{"formula": "AlSe", "sg": "P63mc", "case": "Br substituting for Se (site 4 of 4), 1 in 24", "xc": "DFT-LDA", "remark": "doubtful", "net spin moment of the cell [μB]": 0.335, "largest spin moment on one atom [μB]": 0.064}
{"formula": "MgZnSSe", "sg": "Cm", "case": "Cu substituting for Zn (site 1 of 3), 1 in 9", "xc": "MS0", "net spin moment of the cell [μB]": 1, "largest spin moment on one atom [μB]": 0.456}
{"formula": "SrMg3SnN4", "sg": "#8", "case": "neutral magnesium vacancy (V_Mg) (site 3 of 3), periodic cell with 27 atoms", "xc": "MS0", "net spin moment of the cell [μB]": 2, "largest spin moment on one atom [μB]": 0.520}
{"formula": "ordered Hg0.5Zn0.5C2N2Se2", "sg": "#82", "case": "boron dopant on a carbon site (B_C), 1 out of 8", "xc": "r²SCAN", "net spin moment of the cell [μB]": 1, "largest spin moment on one atom [μB]": 0.294}
{"formula": "Sn2TiO4", "sg": "#135", "case": "tungsten dopant on a titanium site (W_Ti), 1 out of 4", "xc": "optB88-vdW", "remark": "doubtful", "net spin moment of the cell [μB]": 0.000}
{"formula": "bridgmanite (magnesium metasilicate)", "case": "titanium dopant on a magnesium site (Ti_Mg), 1 out of 8", "xc": "r²SCAN", "net spin moment of the cell [μB]": 2, "largest spin moment on one atom [μB]": 1.456}
{"formula": "TlGeSbBr6", "sg": "#149", "case": "neutral interstitial lithium atom (Li_i), periodic cell with 27 atoms", "xc": "r²SCAN", "net spin moment of the cell [μB]": 1, "largest spin moment on one atom [μB]": 0.127}
{"formula": "CsK2Br3", "sg": "#164", "case": "neutral cesium vacancy (V_Cs), periodic cell with 24 atoms", "xc": "DFT-LDA", "remark": "doubtful: the moment doesn't fit the electron count, so bands are partly filled on this k-mesh", "net spin moment of the cell [μB]": 0.827, "largest spin moment on one atom [μB]": 0.066}
{"formula": "ordered YSc0.5Al0.5N2", "sg": "#82", "case": "neutral aluminum vacancy (V_Al), periodic cell with 40 atoms", "xc": "DFT-LDA", "remark": "doubtful: the moment doesn't fit the electron count, so bands are partly filled on this k-mesh", "net spin moment of the cell [μB]": 2.846, "largest spin moment on one atom [μB]": 0.270}
{"formula": "In4Al2P3As3", "sg": "#156", "case": "lead dopant on an aluminum site (Pb_Al) (site 1 of 2), 1 out of 8", "xc": "HSEsol", "remark": "doubtful", "net spin moment of the cell [μB]": 0.000, "largest spin moment on one atom [μB]": 0.000}
{"formula": "FeBi2HfO6", "sg": "#14", "case": "lead dopant on a bismuth site (Pb_Bi), 1 out of 8", "xc": "revPBE0", "net spin moment of the cell [μB]": 17, "largest spin moment on one atom [μB]": 4.170}
{"formula": "NaSrCuF6", "sg": "#149", "case": "neutral strontium self-interstitial (Sr_i), periodic cell with 27 atoms", "xc": "GAM", "net spin moment of the cell [μB]": 4, "largest spin moment on one atom [μB]": 1.004}